Computed values

When orthorhombic BaMo2O4 (#63) is calculated with PBEsol, the volume is 12.2 Å³/atom. We ran LDA on tetragonal LaNiCuSi2 (#119) and found that its energy of formation is -0.67 eV/atom. We ran PET-OMAD-S (machine-learned potential) on Cu2Ga3 (P-3m1) (+1.5% uniaxial strain along [0001]) and found that its volume is 15.0 Å³/atom. When Lu2HfZrN2O4 (C2) is calculated with PBEsol, the volume is 12.7 Å³/atom. We ran r2SCAN on orthorhombic BeSiN2 (Pna21) (+1.6% biaxial strain in the (001) plane, other dimensions held) and found that its static permittivity is 8.8. We ran HSE06+D3(BJ) on triclinic Ga2Si4O11 (#2) and found that its volume is 13.4 Å³/atom. When rhombohedral Cu5Sn (#155) is calculated with PBEsol, the energy of formation is 0.01 eV/atom. When cubic LiRh2In (#225) is calculated with HSE06 (remark: without LO-TO splitting), the top optical phonon is 383 cm-1.